The initial uptake of MoO2Cl2 after the inhibitor 3-hexyne (100 Pa; a full layer wherever it stays) on bare Pt(111) vs. a-HfO2 (6.7 OH/nm²) (precursor at 10 Pa) was studied in transition-state theory on rev-vdW-DF2//r2SCAN+rVV10 (no better than guessing on published processes) (remark: this method missed its lab check on sticking probabilities; first steps on ideal surfaces, not a film's selectivity; one patch of a glass that a learned potential made; the limits are for a further step that takes 1 s or no time; this approach missed its lab check on selectivity; uptake on Pt(111) is rough), where its lower limit of log10 of the uptake-rate ratio Pt(111)/HfO2 at 250 °C equals -30.2, its lower limit of log10 of the uptake-rate ratio Pt(111)/HfO2 at 400 °C equals -27.2, its lower limit of log10 of the uptake-rate ratio Pt(111)/HfO2 at 550 °C equals -25.0, its upper bound on log10 of the uptake-rate ratio, Pt(111) to HfO2, at 250 °C equals -21.2, its upper bound on log10 of the uptake-rate ratio, Pt(111) to HfO2, at 400 °C equals -17.4 and its upper bound on log10 of the uptake-rate ratio, Pt(111) to HfO2, at 550 °C equals -14.6.